DFT results

Cu (Fm3̄m, no. 225) (in uniaxial strain normal to (111), lateral lattice held) was studied in r2SCAN (remark: past the first instability in r2SCAN), where its ΔV/V0 at 15.8% tensile strain equals 15.7 %, its ΔV/V0 at 16.5% tensile strain equals 16.5 %, its ΔV/V0 at 18% tensile strain equals 18.0 %, its ΔV/V0 at 21% tensile strain equals 21.0 %, its ΔV/V0 at 24% tensile strain equals 24.0 % and its ΔV/V0 at 27% tensile strain equals 27.0 %.
F-doped SnO₂ (P42/mnm, 1.56% of O sites substituted, 8.6×10²⁰ cm⁻³) (periodic array of neutral dopants, at the undoped r2SCAN lattice, no spin-orbit coupling) was studied in TASK on r2SCAN geometries (remark: not checked against measurements), where its Fermi level position above the CBM equals 1.027 eV.